Calculated properties

formula  functional  remark  work of separation [J/m²]  work of adhesion (at most twice the metal's surface energy) [J/m²]  contact angle [degrees]
magnesium tungstate (−111)/zinc(0001) interface  r2SCAN+rVV10  this method failed a lab check: a work of adhesion's change between two substrates  0.40  0.40  108